At the rev-vdW-DF2//r2SCAN+rVV10 level, the reaction [C4H9S]* + MoCl5 → Cl* + [C4H9S]MoCl4* at a full inhibitor layer of butanethiol (bound by BuSH → C4H9S* + ½ H2; 5.6 per nm²) on pristine TiN(100) (cell footprint 1.78 nm²) (remark: not checked against measurements; from a constrained structure, not a true saddle; the reference layer relaxed to a lower form; the top may be a constrained point on the way into the layer) shows a transition-state energy (relative to the separated reactants) of 1.51 eV.

According to HSE06-D3(BJ)//r2SCAN+rVV10, the reaction MoO2Cl2 → MoO2Cl2* (in which the surface's O-Si bond parts) at a full inhibitor layer of aniline (bound by aniline → C6H6N* + H*; 1.4 per nm²) on dried amorphous SiO2, with strained, exposed Si and 1.4 free OH per nm² (1.45 nm² cell) (remark: not checked against measurements; one patch of a glass that a learned potential made; the slab has a lower form) has a transition-state energy (relative to the separated reactants) of 0.02 eV, an activation barrier (from the adsorbed state) of 0.84 eV and a reaction energy (from the separated reactants to the adsorbed products) of -1.21 eV.

At the r2SCAN+rVV10 level, the reaction O-H* + SiH(NMe2)3 → O-SiH(NMe2)2* + HNMe2 (first ligand exchange) on hydroxylated m-ZrO₂(1̄11) (4.5 bridging OH nm⁻²) (cell cross-section 1.33 nm² parallel to the surface) (remark: this method missed its lab check on barriers) shows a transition-state energy (relative to the separated reactants) of -0.53 eV, a reverse barrier (from the adsorbed products) of 0.69 eV and an overall barrier (largest rise from any state to a later one, desorption included) of 0.58 eV.

At the r2SCAN+rVV10 level, the reaction [C4H7O]* + Hf(NMe2)4 → NMe2* + [C4H7O]Hf(NMe2)3* (Hf(NMe2)4 = tetrakis(dimethylamido)hafnium) at a full inhibitor layer of butanal (bound by butanal → C4H7O* + ½ H2; 3.8 per nm²), less one molecule per cell, on clean Ru(0001) surface (cell footprint 1.57 nm²) (remark: not checked against measurements; from a constrained structure, not a true saddle) shows a transition-state energy (relative to the separated reactants) of -0.53 eV and an activation barrier (from the adsorbed state) of 0.63 eV.

According to r2SCAN on r2SCAN+rVV10 geometries, the reaction Si-O + H2O → Si-OH + H-O of one molecule with one Si-O bond in fluorosilicate glass (SiOF) with 7 atomic percent fluorine (model composition Si₃₆F₈O₆₈) (lowest obtained in a survey of bonds of the same type) (remark: barely checked against measurements; the glass is a bond-switching model; probably about 0.2 eV too low, to judge by coupled cluster on molecules) has a transition-state energy (relative to the free gas and the empty glass) of 0.65 eV.

At the r2SCAN+rVV10 level, the reaction Mg-O + H2O → Mg-OH + H-O of one molecule with one Mg-O bond in MgSiO₃ in the amorphous state (at one 1.97 Å bond picked for a low transition state and for a low product, with the attacked Mg bonded to 4 O, and the leaving O to 1 Si and 2 Mg at angles of 91° and 141° to the bond) (remark: barely checked against measurements; a learned potential made the glass; other bonds change too; probably about 0.2 eV too low, to judge by coupled cluster on molecules; the search is unsure in glasses with a metal; the attacked bond doesn't fully break; a higher saddle may lie on the way) shows a transition-state energy (relative to the free gas and the empty glass) of -0.76 eV and an activation barrier (from the molecule's lowest state beside the bond) of 0.83 eV.

At the rev-vdW-DF2//r2SCAN+rVV10 level, the reaction HfCpCl3 → Hf(C5H5)Cl2* + Cl* (HfCpCl3 = trichloro(cyclopentadienyl)hafnium) at a full inhibitor layer of butanethiol (bound by BuSH → C4H9* + S* + ½ H2; 2.7 per nm²), less one molecule per cell, on clean W(110) surface (cell footprint 1.48 nm²) (remark: not checked against measurements) shows a transition-state energy (relative to the separated reactants) of -1.32 eV, an activation barrier (from the adsorbed state) of 0.31 eV and a reaction energy (from the separated reactants to the adsorbed products) of -1.70 eV.

According to ωB97M-V//r2SCAN+rVV10, the reaction O-H* + HfCp2Cl2 → O-Hf(C5H5)2Cl* + HCl (HfCp2Cl2 = dichlorobis(cyclopentadienyl)hafnium) at a full inhibitor layer of bis(dimethylamino)dimethylsilane (bound by SiMe2(NMe2)2 + H* → SiC4H12N* + C2H7N; 1.7 per nm²) on a-HfO₂ (6.7 OH/nm²) (cell footprint 1.19 nm²) (remark: not checked against measurements; from a constrained structure, not a true saddle; one patch of a glass that a learned potential made) has a transition-state energy (relative to the separated reactants) of 0.54 eV, an activation barrier (from the adsorbed state) of 1.33 eV and a shift of the transition-state energy by the inhibitor (inhibited less uninhibited surface, each at its best site) of 1.16 eV.

According to HSE06-D3(BJ)//r2SCAN+rVV10, the reaction [C4H9O3P]H* + Ru(EtCp)2 → [C4H9O3P]Ru(EtCp)* + EtCpH (Ru(EtCp)2 = bis(ethylcyclopentadienyl)ruthenium) at a full inhibitor layer of butylphosphonic acid (bound by BuPO3H2 + OH* → PC4H10O3* + H2O; 5.6 per nm²), less one molecule per cell, on model native oxide of Cu: Cu₂O(100), bridging OH coverage 5.6 per nm² (cell footprint 1.43 nm²) (remark: not checked against measurements; from a constrained structure, not a true saddle; the reference layer relaxed to a lower form) has a transition-state energy (relative to the separated reactants) of 4.80 eV and an activation barrier (from the adsorbed state) of 5.51 eV.

At the optB88-vdW//r2SCAN+rVV10 level, the reaction O-H* + Ru(EtCp)2 → O-Ru(EtCp)* + EtCpH (Ru(EtCp)2 = bis(ethylcyclopentadienyl)ruthenium) at a full inhibitor layer of butanethiol (bound by BuSH + OH* → C4H9S* + H2O; 5.2 per nm²), less one molecule per cell, on a-InGaZnO₄ (6.9 OH/nm²) (cell footprint 1.16 nm²) (remark: not checked against measurements; a higher saddle may lie on the way; a lower path may exist; a spectator ligand has slipped on or left its metal; one patch of a glass that a learned potential made; the reference layer relaxed to a lower form; the slab has a lower form) shows a transition-state energy (relative to the separated reactants) of 3.02 eV, an activation barrier (from the adsorbed state) of 4.00 eV and a shift of the transition-state energy by the inhibitor (inhibited less uninhibited surface, each at its best site) of 2.70 eV.

According to PBE0-D3(BJ) on r2SCAN+rVV10 geometries, the reaction Si-O + HF → Si-F + H-O of one molecule with one Si-O bond in B- and P-doped silica glass with B:P:Si = 3:2:14 (simulated as Si₂₈B₆P₄O₇₅) (arithmetic mean across 3 typical bonds) (remark: barely checked against measurements; the glass is a bond-switching model; probably about 0.2 eV too low, to judge by coupled cluster on molecules) has a transition-state energy (relative to the free gas and the empty glass) of 1.07 eV and an activation barrier (from the molecule's lowest state beside the bond) of 1.31 eV.

According to r2SCAN+rVV10, the reaction [C6H4N3]* + MoO2Cl2 → Cl* + [C6H4N3]MoO2Cl at a full inhibitor layer of benzotriazole (bound by benzotriazole + NH2* → C6H4N3* + NH3; 3.4 per nm²) on NH₂/NH-terminated amorphous Si₃N₄ (4.3 NH₂/nm², 4.3 NH/nm²) (cell footprint 1.16 nm²) (remark: not checked against measurements; an unconfirmed saddle; its edge-sharing tetrahedra may be unusually reactive; one patch of a glass that a learned potential made; the slab has a lower form) has a transition-state energy (relative to the separated reactants) of 0.74 eV and an activation barrier (from the adsorbed state) of 1.55 eV.

According to rev-vdW-DF2//r2SCAN+rVV10, the reaction HfCpCl3 → Hf(C5H5)Cl2* + Cl* (HfCpCl3 = trichloro(cyclopentadienyl)hafnium) at a full inhibitor layer of acetylacetone (enol) (bound by Hacac → C5H7O2* + ½ H2; 2.7 per nm²) on clean Cu(111) surface (cell footprint 1.48 nm²) (remark: not checked against measurements; a higher saddle may lie on the way; the inhibitors move aside, over an unknown barrier) has a transition-state energy (relative to the separated reactants) of 0.59 eV, an activation barrier (from the adsorbed state) of 1.15 eV and a shift of the transition-state energy by the inhibitor (inhibited less uninhibited surface, each at its best site) of 1.16 eV.

According to r2SCAN+rVV10, the reaction Ru(EtCp)2 → C14H17Ru* + H* (by C-H scission; Ru(EtCp)2 = bis(ethylcyclopentadienyl)ruthenium) at a full inhibitor layer of acetylacetone (enol) (bound by Hacac → C5H7O2* + ½ H2; 2.7 per nm²) on clean Co(0001) surface (cell footprint 1.47 nm²) (remark: not checked against measurements; the inhibitors move aside, over an unknown barrier) has a transition-state energy (relative to the separated reactants) of 1.92 eV, an activation barrier (from the adsorbed state) of 2.70 eV, a shift of the transition-state energy by the inhibitor (inhibited less uninhibited surface, each at its best site) of 2.53 eV and a reaction energy (from the separated reactants to the adsorbed products) of 0.62 eV.

According to optB88-vdW//r2SCAN+rVV10, the reaction [C6H5N]H* + Hf(NMe2)4 → [C6H5N]Hf(NMe2)3* + HNMe2 (Hf(NMe2)4 = tetrakis(dimethylamido)hafnium) at a full inhibitor layer of aniline (bound by aniline + OH* → C6H6N* + H2O; 2.7 per nm²), less one molecule per cell, on a-MoO₃ with 4.1 OH/nm² (Mo native oxide model) (cell footprint 1.46 nm²) (remark: not checked against measurements; a higher saddle may lie on the way; a structure isn't fully relaxed; from a constrained structure, not a true saddle; its electronic state is in doubt; one patch of a glass that a learned potential made) has a transition-state energy (relative to the separated reactants) of -0.76 eV and an activation barrier (from the adsorbed state) of 1.18 eV.

At the r2SCAN+rVV10 level, the reaction N2(g) → N2* (addition to dangling bonds; one N atom bonds to each site) at two neighbouring atoms of a step's edge (bare Si and bare Si) on 4H-SiC(0001̄) with single-bilayer steps and hydrogen passivation everywhere but the reaction site (cell cross-section 2.62 nm² parallel to the surface) (remark: this method missed its lab check on barriers; a spin crossing wasn't calculated; a structure isn't fully relaxed; its electronic state is in doubt) shows a transition-state energy (relative to the separated reactants) of 0.04 eV.

At the HSE06-D3(BJ)//r2SCAN+rVV10 level, the reaction MoO2Br2 → MoO2Br* + Br* on a-Al₂O₃ (7.2 OH/nm²) (cell footprint 1.11 nm²) (remark: r2SCAN+rVV10 missed its lab check on barriers; one patch of a glass that a learned potential made; other bonds change too; the slab has a lower form) shows a transition-state energy (relative to the separated reactants) of -0.61 eV.

According to optB88-vdW//r2SCAN+rVV10, the reaction O-H* + Mo(NMe2)4 → O-Mo(NMe2)3* + HNMe2 (Mo(NMe2)4 = tetrakis(dimethylamido)molybdenum) on amorphous TiO2 with 4.1 OH per nm² (1.46 nm² cell) (remark: r2SCAN+rVV10 missed its lab check on barriers; a lower path may exist; one patch of a glass that a learned potential made) has a transition-state energy (relative to the separated reactants) of -1.90 eV.

At the ωB97M-V//r2SCAN+rVV10 with a CCSD(T) cluster correction level, the reaction Si-H* + SiH3Me → Si-SiH2Me* + H2 (SiH3Me = methylsilane) on Si0.5Ge0.5(100)-(2×1), with one H on each dimer atom (1.22 nm² cell) (remark: r2SCAN+rVV10 missed its lab check on barriers; one random arrangement of the alloy; other bonds change too) shows a transition-state energy (relative to the separated reactants) of 2.31 eV.

According to r2SCAN+rVV10, the reaction Na-O + H2O → Na-OH + H-O of one molecule with one Na-O bond in Na₂Si₂O₅ in the amorphous state (at a representative 2.23 Å Na–O bond, with the attacked Na coordinated by 5 O, and the leaving O by 1 Si and 3 Na at 97°, 97° and 134° to that bond) (remark: barely checked against measurements; a learned potential made the glass; other bonds change too; probably about 0.2 eV too low, to judge by coupled cluster on molecules; the search is unsure in glasses with a metal; the attacked bond doesn't fully break) has a transition-state energy (relative to the free gas and the empty glass) of 0.55 eV.

At the rev-vdW-DF2//r2SCAN+rVV10 level, the reaction MoO2Cl2 → MoOCl2* + O* at a full inhibitor layer of N,N-dimethylaniline (bound by PhNMe2 → C8H10N* + ½ H2; 2.0 per nm²) on clean Mo(110) surface (cell footprint 1.54 nm²) (remark: not checked against measurements; an unconfirmed saddle) shows a transition-state energy (relative to the separated reactants) of -2.09 eV, an activation barrier (from the adsorbed state) of 0.55 eV and a shift of the transition-state energy by the inhibitor (inhibited less uninhibited surface, each at its best site) of 2.55 eV.

At the r2SCAN+rVV10 level, the reaction Ru(EtCp)2 → C14H17Ru* + H* (by C-H scission, and then H2O leaves to the gas; Ru(EtCp)2 = bis(ethylcyclopentadienyl)ruthenium) at a full inhibitor layer of acetic acid (bound by AcOH + OH* → C2H3O2* + H2O; 5.7 per nm²), less one molecule per cell, on wurtzite CoO(0001) with 5.7 bridging OH per nm² (a model of native cobalt oxide) (cell footprint 1.40 nm²) (remark: not checked against measurements) shows a transition-state energy (relative to the separated reactants) of 0.78 eV, an activation barrier (from the adsorbed state) of 1.62 eV, a shift of the transition-state energy by the inhibitor (inhibited less uninhibited surface, each at its best site) of 0.68 eV, a reaction energy (from the separated reactants to the adsorbed products) of 0.63 eV and a reaction energy (from the separated reactants to the separated products) of 1.93 eV.

At the r2SCAN+rVV10 level, the reaction Si-O + HF → Si-F + H-O of one molecule with one Si-O bond in amorphous SiOₓ with x = 1.75 (modelled as Si40O70) (at one 1.63 Å bond picked as typical, with the attacked Si bonded to 3 O and 1 Si, and the leaving O to 2 Si at an angle of 147° to the bond) (remark: barely checked against measurements; the glass is a bond-switching model; probably about 0.2 eV too low, to judge by coupled cluster on molecules; the attacked bond doesn't fully break) shows a transition-state energy (relative to the free gas and the empty glass) of 1.17 eV and an activation barrier (from the molecule's lowest state beside the bond) of 1.59 eV.

According to r2SCAN on r2SCAN+rVV10 geometries, the reaction Si-O + H2 → Si-H + H-O of one molecule with one Si-O bond in a-SiOCN (11 at.% H, Si₄₀O₄₀N₁₈C₁₀H₁₄ supercell) (at one 1.66 Å bond picked for a low product, with the attacked Si bonded to 2 O, 1 N and 1 C, and the leaving O to 2 Si at an angle of 172° to the bond) (remark: barely checked against measurements; the glass is a bond-switching model; probably about 0.2 eV too low, to judge by coupled cluster on molecules) has a transition-state energy (relative to the free gas and the empty glass) of 2.26 eV and an activation barrier (from the molecule's lowest state beside the bond) of 2.12 eV.